[SevenNet-l3i5 (machine-learned potential)] TaGa2Al [I-4m2]: lowest zone-center optical phonon frequency (negative if imaginary) = 108.6 1/cm
[HISS] BeHgGeSe4 [I-4]: lowest zone-center optical phonon frequency (negative if imaginary) = 56.13 1/cm
[PET-OMat-S (machine-learned potential)] Bi2OTe2 [Cmc21]: lowest zone-center optical phonon frequency (negative if imaginary) = 23.69 1/cm
[PET-OMat-S (machine-learned potential)] TaNbN2 [P-6]: lowest zone-center optical phonon frequency (negative if imaginary) = 164.7 1/cm
[PET-OMAD-S (machine-learned potential)] Ba2PtH4 [I4/mmm]: lowest zone-center optical phonon frequency (negative if imaginary) = 62.49 1/cm
[DFT-PBEsol] ordered AlP0.4As0.6 [Cm], at p = 6 GPa: lowest zone-center optical phonon frequency (negative if imaginary) = 75.06 1/cm
[DFT (LDA)] ScSnTe [P4/nmm], -1% (001) biaxial strain: lowest zone-center optical phonon frequency (negative if imaginary) = 31.60 1/cm
[DFT-PBEsol] TiWAl [Fmm2]: lowest zone-center optical phonon frequency (negative if imaginary) = 62.61 1/cm, λ_e-ph = 0.423, electron mean free path λ (300 K) = 2.784 nm